Task: estimate the HSE06 result for Al on Hf's site next to Nb on Hf's site in monoclinic HfO2 (P21/c) (charge +1, spin 1/2, about C1 symmetry, nucleus: Al with 6 O at 1.84 to 2.09 Å, part of the defect, 2.07 Å from the atom with the most spin) (remark: a lower, rearranged state exists; the isotropic part lacks core polarization).
Answer: ²⁷Al principal hyperfine constant Aii (smallest in magnitude) -14.7 MHz, intermediate-magnitude principal value of the ²⁷Al hyperfine tensor -17.3 MHz and principal ²⁷Al hyperfine coupling of largest magnitude -17.4 MHz